Computed values

| formula | space group | case | method | result |
|---|---|---|---|---|
| Sm4RhSn4 | C2/m | - | PBEsol | shear modulus 37 GPa; modulus of elasticity 97 GPa |
| ZnCd<sub>2</sub>HgO<sub>4</sub> | Pmn2<sub>1</sub>, #31 | - | r²SCAN | magnetic moment 0.0 Bohr magnetons per atom |
| KCa2Au4 | I4/mmm | - | r²SCAN | volume per atom 25 Å3/atom |
| BaMg2N2 | P-3m1 | - | r2SCAN+rVV10 | heat of formation -0.8 eV atom⁻¹ |
| Mg<sub>4</sub>CaSrN<sub>4</sub> | P-3m1, #164 | - | HSE06 | heat of formation -0.8 eV atom⁻¹ |
| SmTlSe<sub>2</sub> | R-3m, #166 | neutral missing selenium atom (V<sub>Se</sub>), at the Se-rich extreme | r²SCAN | ΔE<sub>f</sub> 4.3 eV |
| Sr16Ca7AlVW7O48 | P1 | - | r2SCANh | ρ 5.88 g cm⁻³; decomposition energy (negative if stable) 30 meV/atom |
| Mg2Cd15Al2Si6O32 | P-1 | - | r²SCAN | B<sub>0</sub> 119 GPa |
| Sn<sub>3</sub>NiY (103) surface | I4/mmm, #139 | non-spin-polarized | r²SCAN | work function Φ 3.8 eV |
| CoZn | Pmma | - | PBEsol | magnetic moment 0.0 Bohr magnetons per atom |
| Al<sub>4</sub>Ga<sub>7</sub>AgTi<sub>4</sub> (221) surface | P4/mmm, #123 | - | r²SCAN | work function Φ 4.4 eV |
| rock-salt magnesium sulfide | Fm-3m, #225 | - | HSE06 | theoretical E<sub>g</sub> 3.8 eV |